{"formula": "Ag3MnP2O8", "sg": "P-1", "xc": "r²SCAN+U", "45 component of the elastic stiffness tensor in Voigt notation [GPa]": 3.1, "46 component of the elastic stiffness tensor in Voigt notation [GPa]": -7.4, "56 component of the elastic stiffness tensor in Voigt notation [GPa]": 7.7}
{"formula": "CdHg3Se4", "sg": "Pmn2_1", "xc": "r²SCAN+rVV10", "44 component of the elastic stiffness tensor in Voigt notation [GPa]": 10.7, "55 component of the elastic stiffness tensor in Voigt notation [GPa]": 10.6, "66 component of the elastic stiffness tensor in Voigt notation [GPa]": 11.0}
{"formula": "CaAgAlF6", "sg": "P-31c", "xc": "r2SCAN", "11 component of the elastic stiffness tensor in Voigt notation [GPa]": 116, "12 component of the elastic stiffness tensor in Voigt notation [GPa]": 78.1, "13 component of the elastic stiffness tensor in Voigt notation [GPa]": 36.9, "33 component of the elastic stiffness tensor in Voigt notation [GPa]": 38.3, "44 component of the elastic stiffness tensor in Voigt notation [GPa]": 14.5, "15 component of the elastic stiffness tensor in Voigt notation [GPa]": 4.9}
{"formula": "delta-alumina trihydrate", "xc": "r2SCAN", "44 component of the elastic stiffness tensor in Voigt notation [GPa]": 79.9, "55 component of the elastic stiffness tensor in Voigt notation [GPa]": 83.6, "66 component of the elastic stiffness tensor in Voigt notation [GPa]": 110}